First-principles data

Q: What does PET-OMat-S (machine-learned potential) give for cubic In4Cu in Pm-3m?
A: The shear modulus (VRH average) is 6.39 GPa, the polycrystalline Young's modulus (Hill) is 18.11 GPa, the elastic stiffness coefficient c11 is 60.95 GPa, the elastic stiffness coefficient c12 is 23.86 GPa, the elastic stiffness coefficient c44 is 2.52 GPa and the polycrystalline Poisson's ratio ν (Hill average) is 0.417.

Task: estimate the MACE-MPA-0 (machine-learned potential) result for triclinic Ge2AlGa3O8 in P1.
Answer: shear modulus (VRH average) 25.27 GPa, polycrystalline Young's modulus (Hill) 64.97 GPa, highest zone-center phonon frequency of the computed cell 907.1 1/cm, ΔH_mix relative to GeGa2O4 (Ama2) and GeAl2O4 (Ama2) 1.952 meV atom⁻¹, polycrystalline Poisson's ratio ν (Hill average) 0.285 and aggregate compressional wave velocity V_P 4.615 km s⁻¹

Task: estimate the PET-MAD-S 1.6 (machine-learned potential) result for BaGeF6 in R-3.
Answer: shear modulus (VRH average) 7.91 GPa, polycrystalline Young's modulus (Hill) 21.04 GPa, elastic stiffness coefficient c11 38.24 GPa, elastic stiffness coefficient c12 14.67 GPa, elastic stiffness coefficient c13 9.15 GPa and elastic stiffness coefficient c33 43.33 GPa

Q: What does DFT (PBEsol) give for In4BiP3 in P-43m?
A: The shear modulus (VRH average) is 25.48 GPa, the polycrystalline Young's modulus (Hill) is 66.32 GPa, the highest zone-center phonon frequency of the computed cell is 286.6 1/cm, the ΔH_mix relative to InP (F-43m) and InBi (F-43m) is 67.82 meV atom⁻¹, the polycrystalline Poisson's ratio ν (Hill average) is 0.301 and the aggregate compressional wave velocity V_P is 3.999 km s⁻¹.

Task: estimate the HSEsol result for triclinic Fe2AsPTe2 in P-1.
Answer: shear modulus (VRH average) 117.7 GPa, polycrystalline Young's modulus (Hill) 275.2 GPa, highest zone-center phonon frequency of the computed cell 435.8 1/cm, ΔH_mix relative to FePTe (P21/c) and FeAsTe (P21/c) 8.124 meV atom⁻¹, polycrystalline Poisson's ratio ν (Hill average) 0.169 and aggregate compressional wave velocity V_P 6.095 km s⁻¹

Task: estimate the MACE-MPA-0 (machine-learned potential) result for AlGaSbBi in I212121.
Answer: shear modulus (VRH average) 21.05 GPa, polycrystalline Young's modulus (Hill) 55.16 GPa, highest zone-center phonon frequency of the computed cell 270.9 1/cm, ΔH_mix relative to Ga2SbBi (P-4m2) and Al2SbBi (P-4m2) -2.085 meV atom⁻¹, polycrystalline Poisson's ratio ν (Hill average) 0.310 and aggregate compressional wave velocity V_P 3.678 km s⁻¹

Q: What does DFT (PBEsol) give for SbInSe2 in Cm (remark: doubtful: it relaxed to a cell whose proportions differ from the given one's by over 8%)?
A: The shear modulus (VRH average) is 15.94 GPa, the polycrystalline Young's modulus (Hill) is 41.46 GPa, the elastic stiffness coefficient c11 is 55.49 GPa, the elastic stiffness coefficient c12 is 23.71 GPa, the elastic stiffness coefficient c13 is 24.61 GPa and the elastic stiffness coefficient c33 is 55.33 GPa.

Task: estimate the PET-MAD-S 1.6 (machine-learned potential) result for rhombohedral B4AlP3As2 in R3m.
Answer: shear modulus (VRH average) 100.6 GPa, polycrystalline Young's modulus (Hill) 236.6 GPa, elastic stiffness coefficient c11 259.7 GPa, elastic stiffness coefficient c12 42.63 GPa, elastic stiffness coefficient c13 44.53 GPa and elastic stiffness coefficient c33 319.3 GPa